Computed values

Calculations on Cd$_{2}$BiSbO$_{6}$ (No. 148) (fixed Zn$_{2}$BiSbO$_{6}$ cell) with hybrid DFT (HSE06) yield a photon energy at which the absorption coefficient reaches 10 μm⁻¹ of 4.206 eV, a spectral reflectance at 589 nm of 13.22 %, a n at 589 nm of 2.143, an extinction coefficient at 589 nm of 0.000, a n at 193 nm of 2.267 and an extinction coefficient at 193 nm of 1.010.
Calculations on barium cadmium oxide (Ba$_{3}$CdO$_{4}$) (No. 38) with DFT (r2SCAN) yield a photon energy at which the absorption coefficient reaches 10 μm⁻¹ of 2.682 eV, a spectral reflectance at 589 nm of 15.60 %, a n at 589 nm of 2.278, an extinction coefficient at 589 nm of 0.226, a n at 193 nm of 2.144 and an extinction coefficient at 193 nm of 0.815.
With B3LYP, we obtain for Zn$_{3}$S$_{2}$Se (No. 115) a photon energy at which the absorption coefficient reaches 10 μm⁻¹ of 4.381 eV, a spectral reflectance at 589 nm of 16.95 %, a n at 589 nm of 2.400, an extinction coefficient at 589 nm of 0.000, a n at 193 nm of 3.146 and an extinction coefficient at 193 nm of 0.994.
With B3LYP, we obtain for ordered Si$_{0.5}$Ge$_{0.5}$ (No. 115) a photon energy at which the absorption coefficient reaches 10 μm⁻¹ of 3.242 eV, a spectral reflectance at 589 nm of 32.01 %, a n at 589 nm of 3.606, an extinction coefficient at 589 nm of 0.028, a n at 193 nm of 1.788 and an extinction coefficient at 193 nm of 3.360.